Relaxed structures from a DFT study of a regular Al-O bond near the interface of amorphous Al2O3 on amorphous SiO2

They can include metastable forms and reference structures, such as a clean host or a free molecule. Learned potentials proposed many of the starting structures, and made any amorphous part.

A reaction's end (Al52FHO148Si35), relaxed in HSE06:
237
Lattice="11 0 0 0 11 0 0 0 24.3453" pbc="T T T"
Al 2.369 8.462 0.038
Al 5.355 1.017 0.127
Al 2.498 2.918 0.123
O 2.875 6.36 0.194
Si 7.123 7.444 0.265
O 1.035 1.972 0.357
Si 8.881 5.175 0.418
O 4.172 8.74 0.353
O 4.077 2.176 0.498
Al 5.988 4.851 0.596
O 2.364 10.331 0.594
Al 0.852 0.241 0.773
Al 10.505 2.826 0.845
O 7.634 4.373 1.143
O 9.455 1.536 1.192
O 6.061 6.573 1.188
Al 9.85 7.778 1.234
O 8.094 8.331 1.259
O 9.532 6.06 1.646
Al 3.816 10.046 1.604
O 5.137 0.207 1.732
O 2.633 3.714 1.735
O 1.862 8.035 1.683
Al 2.383 6.356 1.919
O 5.429 4.13 2.081
Al 4.163 2.972 2.168
O 10.906 3.566 2.389
O 0.623 10.882 2.523
Al 8.507 1.279 2.575
O 10.523 8.533 2.608
Al 7.421 9.108 2.849
O 7.488 10.852 2.797
O 1.171 5.565 2.892
Al 5.434 6.797 2.927
Al 1.254 9.207 2.883
Al 7.128 4.129 3.003
Al 10.31 5.165 2.985
O 5.82 8.475 2.978
O 7.084 2.286 3.1
Al 1.515 3.726 3.152
O 3.682 6.478 3.172
O 3.069 9.886 3.178
Al 5.919 0.88 3.26
O 4.407 2.005 3.61
O 8.755 4.407 3.68
Al 0.327 0.899 3.94
O 1.634 2.055 3.887
O 6.364 5.627 3.929
O 9.601 1.365 3.969
O 8.405 8.396 4.095
O 10.19 6.261 4.344
Al 10.207 7.99 4.34
O 2.778 4.123 4.361
O 0.982 8.563 4.522
Al 3.843 10.329 4.684
O 5.534 10.863 4.698
Al 3.05 5.789 4.769
Al 3.148 2.396 4.96
Al 9.385 2.383 5.402
O 10.823 3.358 5.407
Al 9.165 5.163 5.359
O 0.245 10.904 5.466
O 2.952 0.58 5.552
O 3.554 8.85 5.639
O 4.42 5.79 5.816
Al 6.242 5.956 5.758
Al 7.91 8.214 5.806
O 8.324 3.642 6.028
O 8.03 6.386 6.012
Al 1.867 8.351 5.984
O 1.993 6.605 6.113
O 7.965 10.038 6.107
Al 6.498 0.034 6.238
O 6.132 7.746 6.18
O 9.842 8.342 6.193
Al 9.683 10.444 6.426
Al 1.603 0.192 6.606
O 3.531 3.094 6.591
O 9.439 1.236 6.716
O 6.523 1.655 6.685
O 10.315 5.447 6.761
Al 4.735 8.53 6.884
Al 0.019 3.879 7.046
O 6.09 4.621 7.016
Al 7.082 3.179 7.146
Al 4.322 4.6 7.246
O 5.622 9.99 7.306
O 1.688 9.537 7.375
O 1.127 1.515 7.628
Al 9.805 6.894 7.611
O 1.577 4.195 7.713
Al 1.821 5.917 7.813
F 3.535 1.14 8.193
Al 2.612 2.683 8.219
O 10.049 10.496 8.181
Al 10.454 1.319 8.307
O 3.524 5.915 8.322
O 10.087 3.102 8.368
O 0.462 6.951 8.463
O 8.727 8.117 8.513
O 4.008 8.764 8.545
O 8.712 5.699 8.751
O 7.356 3.304 8.948
H 4.409 0.581 9.01
O 4.273 3.681 8.975
Al 2.413 9.354 9.033
Al 5.716 9.516 9.019
Al 8.89 9.707 9.224
Al 8.972 4.052 9.329
Al 7.749 6.982 9.427
O 7.255 10.378 9.405
O 4.976 0.102 9.736
O 6.217 7.882 9.652
Al 5.844 3.664 9.822
O 1.959 2.682 9.935
Al 3.718 5.305 10.089
O 2.396 10.757 10.1
O 10.83 1.005 10.159
O 1.767 5.417 10.185
Al 0.689 6.834 10.235
O 1.913 8.158 10.312
O 5.643 5.281 10.412
Al 6.703 0.672 10.568
Al 1.563 1.217 10.807
O 9.501 9.845 10.823
O 8.321 1.214 10.939
O 9.756 4.143 10.879
O 5.932 2.385 11.08
O 4.011 6.815 11.13
Si 9.674 0.383 11.196
O 7.794 6.725 11.152
Al 5.865 6.919 11.249
O 10.335 7.221 11.186
Al 3.957 10.751 11.215
Al 1.55 3.914 11.261
Si 2.929 7.909 11.632
O 3.34 4.107 11.692
O 3.706 9.231 11.942
O 5.768 10.891 11.911
O 3.088 0.958 12.124
O 0.945 2.327 12.184
O 7.585 3.963 12.243
Si 9.076 7.038 12.152
Si 9.173 4.256 12.379
Si 6.433 2.943 12.593
O 0.916 4.884 12.609
O 10.212 0.572 12.705
O 1.978 7.315 12.767
O 6.033 7.718 12.803
O 9.273 5.712 13.048
O 8.605 8.207 13.157
Si 10.789 1.971 13.299
O 5.31 3.827 13.337
Si 3.704 3.997 13.287
O 9.717 3.141 13.379
Si 6.085 0.207 13.484
O 6.851 1.646 13.466
Si 1.634 5.927 13.569
Si 3.248 1.089 13.751
Si 7.106 8.374 13.796
O 3.128 2.67 14.042
O 3.074 5.28 14.049
O 6.911 9.986 14.071
O 4.667 0.462 14.2
O 2.154 0.19 14.504
O 0.162 1.725 14.839
O 0.675 6.366 14.769
O 7.049 7.72 15.268
Si 1.058 0.635 15.611
Si 10.987 6.519 16.201
O 0.234 10.385 16.154
O 9.799 5.443 16.449
O 10.361 7.997 16.42
O 1.813 1.338 16.823
Si 6.866 7.842 16.859
O 5.398 7.292 17.247
O 1.144 6.293 17.29
Si 10.69 9.338 17.255
O 7.088 9.42 17.297
O 8.164 1.185 17.597
O 7.795 6.73 17.574
O 1.712 3.763 17.69
Si 8.841 5.523 17.76
O 8.196 4.017 17.946
O 3.215 8.339 17.925
O 9.44 9.963 18.041
Si 1.869 2.237 18.137
Si 7.965 10.587 18.067
Si 1.863 5.256 18.27
O 3.418 5.705 18.291
Si 4.22 7.123 18.304
O 0.724 8.995 18.43
Si 8.018 2.522 18.578
O 3.304 2.014 18.851
O 9.747 6.066 18.994
Si 2.212 9.006 18.992
O 0.755 1.724 19.215
O 6.532 2.287 19.213
O 2.625 10.522 19.252
O 7.284 10.768 19.536
O 1.113 5.253 19.714
O 9.063 2.437 19.836
Si 3.333 0.794 19.915
O 4.727 7.277 19.851
Si 6.339 0.953 20.134
O 4.837 0.41 20.208
Si 10.668 5.745 20.287
O 2.347 8.127 20.345
Si 0.809 1.403 20.819
O 9.726 4.703 21.073
Si 3.673 7.532 21.064
O 2.396 1.232 21.186
Si 9.585 3.134 21.217
O 10.985 0.118 21.312
O 10.979 6.841 21.395
O 6.639 1.334 21.642
O 0.082 2.62 21.58
O 3.378 6.209 21.921
O 4.31 8.639 22.051
O 9.918 8.985 22.125
O 8.569 2.829 22.426
Si 0.005 7.883 22.614
Si 10.11 10.518 22.552
O 8.679 0.23 22.731
Si 7.716 1.512 22.812
O 1.513 8.377 22.915
O 2.498 4.082 23.236
Si 3.427 5.383 23.306
Si 5.047 9.173 23.35
O 5.11 10.743 23.364
O 6.462 8.399 23.532
O 4.957 4.934 23.609
O 7.989 6.257 23.89
O 10.826 10.514 23.981
O 10.486 7.379 24.058
O 6.884 1.734 24.17
O 9.977 4.186 24.224

A reaction's end (Al52FHO148Si35), relaxed in HSE06:
237
Lattice="11 0 0 0 11 0 0 0 24.3453" pbc="T T T"
Al 2.364 8.472 0.004
Al 5.369 1.021 0.104
Al 2.513 2.925 0.113
O 2.885 6.361 0.152
Si 7.138 7.429 0.235
O 4.168 8.75 0.313
O 1.05 1.984 0.355
Si 8.909 5.171 0.394
O 4.075 2.159 0.484
Al 6.014 4.821 0.57
O 2.349 10.334 0.575
Al 0.842 0.257 0.768
Al 10.529 2.833 0.85
O 7.669 4.373 1.136
O 9.484 1.547 1.218
O 6.076 6.552 1.15
Al 9.865 7.777 1.19
O 8.109 8.316 1.229
O 9.574 6.053 1.618
Al 3.824 10.067 1.56
O 5.159 0.216 1.712
O 2.665 3.717 1.735
O 1.879 8.03 1.656
Al 2.408 6.352 1.879
O 5.461 4.091 2.052
Al 4.186 2.944 2.156
O 10.944 3.579 2.394
O 0.612 10.9 2.518
Al 8.538 1.278 2.599
O 10.539 8.54 2.557
Al 7.443 9.108 2.818
Al 1.268 9.229 2.835
O 7.516 10.851 2.777
O 1.232 5.566 2.92
Al 5.468 6.795 2.881
O 5.844 8.472 2.924
Al 7.163 4.117 2.979
Al 10.341 5.174 2.971
O 7.112 2.284 3.095
O 3.722 6.457 3.11
O 3.071 9.938 3.131
Al 5.951 0.877 3.248
Al 1.555 3.71 3.156
O 4.423 1.997 3.617
O 8.789 4.398 3.692
O 1.68 2.027 3.861
O 6.402 5.62 3.875
Al 0.344 0.908 3.952
O 9.612 1.359 4.009
O 8.431 8.408 4.071
O 10.196 6.284 4.304
Al 10.229 8.015 4.3
O 2.787 4.093 4.408
O 0.979 8.616 4.476
Al 3.863 10.36 4.637
Al 3.054 5.791 4.684
O 5.563 10.857 4.67
Al 3.155 2.367 4.98
Al 9.172 5.199 5.341
Al 9.435 2.344 5.474
O 10.937 3.217 5.493
O 3.555 8.839 5.495
O 0.28 10.932 5.491
O 2.994 0.575 5.596
O 4.425 5.75 5.739
Al 6.251 5.939 5.694
Al 7.94 8.204 5.779
Al 1.889 8.394 5.921
O 8.031 6.378 6.003
O 1.998 6.635 5.99
O 6.142 7.736 6.045
O 8.454 3.664 6.111
O 8.003 10.018 6.126
Al 6.524 0.014 6.234
O 9.893 8.342 6.165
Al 9.727 10.417 6.458
Al 1.624 0.186 6.629
O 6.648 1.664 6.568
O 3.514 2.988 6.692
O 10.409 5.486 6.678
Al 4.729 8.495 6.725
O 9.503 1.212 6.802
O 6.093 4.564 6.907
Al 10.977 3.895 7.078
Al 7.139 3.177 7.162
Al 4.346 4.558 7.177
O 5.567 9.959 7.217
O 1.762 9.536 7.352
Al 1.845 5.955 7.642
Al 9.933 6.887 7.625
O 1.538 4.244 7.748
O 1.304 1.463 7.781
O 3.532 5.92 8.158
O 10.173 10.448 8.194
Al 2.539 2.856 8.325
O 3.999 8.53 8.348
Al 10.526 1.291 8.372
O 10.157 3.093 8.45
O 0.586 6.914 8.478
O 8.87 8.065 8.507
O 8.912 5.664 8.739
O 7.361 3.438 8.942
Al 5.729 9.284 8.895
O 4.187 3.734 9.001
Al 2.563 9.342 9.015
Al 8.972 9.659 9.199
O 7.303 10.191 9.199
Al 8.973 4.022 9.381
Al 7.883 6.908 9.376
F 5.763 1.719 9.528
O 6.302 7.682 9.486
Al 5.807 3.508 9.882
Al 3.83 5.488 9.883
O 4.969 10.414 9.909
O 2.421 10.793 10.05
O 2.024 2.668 10.053
O 10.772 1.027 10.209
Al 6.566 0.367 10.346
O 5.634 5.246 10.34
O 1.992 5.387 10.319
Al 0.853 6.797 10.263
O 2.025 8.168 10.343
O 8.12 1.114 10.824
O 9.477 9.856 10.827
Al 1.538 1.175 10.876
O 9.4 4.038 11.034
O 7.89 6.702 11.11
O 4.12 6.905 11.059
Si 9.526 0.415 11.18
Al 5.967 6.881 11.167
O 10.446 7.19 11.158
Al 3.953 10.694 11.278
Al 1.695 3.879 11.419
O 5.499 2.966 11.646
Si 3.011 7.912 11.699
H 4.485 3.292 11.784
O 5.685 0.231 11.939
Si 9.165 7.065 12.118
O 2.983 0.875 12.22
O 0.886 2.308 12.235
O 3.34 3.889 12.176
O 3.62 9.264 12.179
Si 9.036 4.302 12.569
O 0.869 4.879 12.614
O 9.99 0.669 12.7
O 6.11 7.776 12.675
O 7.435 4.187 12.807
O 2.105 7.175 12.785
Si 6.26 3.191 13.121
O 9.339 5.79 13.079
O 8.663 8.261 13.083
Si 10.699 1.985 13.326
Si 6.056 0.322 13.511
O 9.702 3.21 13.522
Si 1.517 5.912 13.632
O 6.748 1.78 13.736
Si 7.152 8.453 13.692
Si 3.533 3.887 13.809
Si 3.17 0.921 13.858
O 6.954 10.069 13.915
O 5.14 3.916 14.038
O 4.625 0.357 14.263
O 3.008 2.459 14.36
O 2.752 5.152 14.422
O 2.083 0.004 14.603
O 0.48 6.53 14.681
O 0.11 1.631 14.832
O 7.039 7.816 15.178
Si 0.981 0.563 15.65
Si 10.873 6.559 16.16
O 0.116 10.366 16.241
O 9.72 5.445 16.407
O 10.224 8 16.505
Si 6.823 7.889 16.77
O 1.717 1.31 16.851
O 5.332 7.381 17.143
O 1.097 6.291 17.163
O 7.073 9.453 17.247
Si 10.602 9.322 17.347
O 7.698 6.731 17.491
O 8.13 1.192 17.609
O 1.7 3.78 17.646
Si 8.757 5.541 17.714
O 8.125 4.032 17.923
O 3.175 8.415 17.921
Si 1.819 2.258 18.122
Si 7.914 10.598 18.079
Si 1.822 5.294 18.178
O 3.37 5.77 18.2
Si 4.184 7.183 18.231
O 9.38 9.958 18.168
O 0.67 8.952 18.485
Si 7.965 2.541 18.569
O 3.257 2.019 18.826
O 9.662 6.103 18.944
Si 2.168 9.025 19.019
O 0.708 1.804 19.232
O 6.479 2.302 19.204
O 2.528 10.55 19.313
O 7.187 10.77 19.524
O 1.06 5.326 19.618
O 9.013 2.481 19.826
O 4.724 7.284 19.776
Si 3.272 0.83 19.924
Si 6.276 0.973 20.128
O 4.771 0.442 20.228
Si 10.623 5.806 20.215
O 2.358 8.12 20.346
Si 0.77 1.459 20.827
O 9.721 4.754 21.033
Si 3.703 7.524 21.02
O 2.359 1.318 21.194
Si 9.536 3.193 21.197
O 10.995 0.139 21.309
O 10.94 6.914 21.314
O 6.608 1.349 21.632
O 0.005 2.641 21.606
O 3.421 6.199 21.884
O 4.345 8.63 22.009
O 9.884 9.029 22.131
O 8.484 2.933 22.391
Si 10.103 10.562 22.546
Si 10.982 7.913 22.57
O 8.7 0.33 22.709
Si 7.694 1.578 22.782
O 1.492 8.395 22.89
O 2.513 4.082 23.219
Si 3.45 5.379 23.275
Si 5.062 9.167 23.319
O 5.134 10.738 23.349
O 6.473 8.388 23.51
O 4.974 4.917 23.591
O 8.007 6.241 23.864
O 10.476 7.365 24.006
O 10.809 10.536 23.98
O 6.876 1.782 24.153
O 10.004 4.174 24.209
